MoRuAl in P-6m2 / DFT (PBEsol) / average DOS within approximately ±0.2 eV of the Fermi level: 0.668 states/eV per atom / mean magnitude of the group velocity on the Fermi surface: 4.776 10⁵ m/s
CsNa2TaSe4 in I-42m / AK13 / mh* (harmonic average over directions): 2.679 m_e
Nb6AgHg3 in Amm2, orthorhombic / HSEsol+SOC / volume per atom: 18 A^3/atom
AgHgS in Ima2, orthorhombic / rev-vdW-DF2 / effective mass of electrons: 0.44 m_e
BaSrZrTaO6 in P4/nmm, tetragonal / r2SCAN+D3(BJ)-ATM / formation enthalpy: -3.4 eV per atom
Y3PSb2 in P-3m1, trigonal / rev-vdW-DF2 (remark: doubtful: it includes the strain energy of another functional's geometry) / formation enthalpy: -1.3 eV per atom
CaCd2SSe2 in Imm2 / BEEF-vdW / formation enthalpy: -1.0 eV per atom
K2ZrTaN6 in Fm-3m / MACE-MPA-0 (machine-learned potential) / longitudinal sound velocity vl (polycrystalline): 5.620 km s⁻¹ / shear sound speed (polycrystalline): 2.828 km s⁻¹ / elastic Debye temperature θD: 375.1 K
Ti4CoGa3 in P4/mmm, tetragonal / HSE12 / computed energy gap: 0.0 eV
LaZrNO2 in Pmma, orthorhombic, at the lattice parameters of LaTiNO2 / LAK / effective mass of electrons: 0.52 m_e
Rb2AgF5 in P4/mmm, tetragonal / PBEsol+D3(BJ) / average DOS within approximately ±0.2 eV of the Fermi level: 0.641 states/eV per atom
PtZn8 in I4/mmm, tetragonal / r2SCAN meta-GGA / average DOS within approximately ±0.2 eV of the Fermi level: 0.239 states/eV per atom